DFT results

When tetragonal Al2S2Te (I4_1md) is calculated with HSE06 (remark: doubtful: two programs disagree under PBEsol), the nearest-neighbor distance averaged over all atoms is 2.335 angstrom and the unit-cell edge length c is 10.19 angstrom.